DFT results

compound, theory, remark, result
gas-phase reaction MoBr5 + NH3 → MoBr4(NH2) + HBr, PBE0-D3(BJ), not checked against measurements; the barrier from the reactants' complex may be much higher, "ΔH^‡ at 298 K for one step, referenced to isolated reactants 23.3 kJ mol⁻¹; single-step activation entropy from isolated reactants at T = 298 K, p = 1 bar -161 J/(mol K)"
gas-phase silylation MoCp(CO)2(NO) + SiH4 → Mo(SiH3)(CO)2(NO) + CpH, PBE0-D3(BJ)//ωB97X-D3(BJ), not checked against measurements; the saddle lies below the separated products, activation enthalpy ΔH‡ at 298 K for the singlet pathway from isolated reactants 217.4 kJ mol⁻¹